Within PBEsol with the coupling to phonons, Th3Hg2C [Pmmn] is found to have an electronic heat capacity coefficient γ$_{el}$ of 12.21 mJ/(mol K²).
Within DFT (r2SCAN), orthorhombic Zr$_{6}$O$_{2}$N [Pnnm] is found to have a net magnetization of 0.0 μB/atom.